Computed values

Crystal; Symmetry; Case; Functional; Result
Hf2ScPdCu2Zn3; Amm2; -; DFT (PBEsol); "density of states within about 0.4 eV of the Fermi level 0.739 states/eV per atom; energy of mixing from Hf3PdCu2Zn3 and Sc3PdCu2Zn3 in the P-62m structure 5.175 meV/atom"
Ti4VC2N3; R3m, #160; Pb incorporated on the Ti sublattice (site 1 of 4), 1-in-16 replacement; SCAN+rVV10; density of states within about 0.4 eV of the Fermi level 0.390 states/eV per atom
Mn6Fe3Co2Ge; Cmmm; -; DFT (PBEsol); "density of states within about 0.4 eV of the Fermi level 1.033 states/eV per atom; spin polarisation near the Fermi level 53.00 %; largest spin moment on one atom 2.375 μB; energy of mixing from Mn6Co5Ge and Mn6Fe5Ge in the Cmmm structure 13.24 meV/atom"
Pd4AuIn3; P4/mmm, #123; neutral Au on the In site (site 2 of 3), 32-atom simulation cell; hybrid DFT (HSE06); density of states within about 0.4 eV of the Fermi level 0.293 states/eV per atom
Pd3TeS2; R32, #155; -; DFT-LDA; density of states within about 0.4 eV of the Fermi level 0.577 states/eV per atom
SrY3In4; P4/mmm, #123; -; DFT (r2SCAN); density of states within about 0.4 eV of the Fermi level 0.541 states/eV per atom
Pd3Au12In; P4/mmm, #123; Fe incorporated on the Pd sublattice (site 1 of 2), 1-in-6 replacement; DFT (r2SCAN); "density of states within about 0.4 eV of the Fermi level 0.371 states/eV per atom; spin polarisation near the Fermi level -19.01 %; net spin moment of the cell 3.276 μB; largest spin moment on one atom 3.376 μB"
Sc3Ge4; Cmcm, #63; neutral Sc vacancy (7-fold site), 42-atom simulation cell; DFT (PBEsol); density of states within about 0.4 eV of the Fermi level 0.448 states/eV per atom